Calculated properties

When AgIn3Ga2S4Se4 (P-4) is calculated with BLYP, the excess enthalpy over a mechanical mixture of P-42m AgIn5S4Se4 and P-42m AgGa5S4Se4 is 2.848 meV per atom.
We ran HSE06 on Pb3MgSe3Te (R3m) (remark: without LO-TO splitting) and found that its ω_max(Γ) is 276 1/cm.
When NbTi3N4 (Pmmm) is calculated with r2SCAN+SOC, the volume per atom is 9.8 Å³ per atom.
We ran MACE-MPA-0 (machine-learned potential) on SnAg7 (Fm-3m) and found that its lowest zone-center optical phonon frequency (negative if imaginary) is 59.99 1/cm.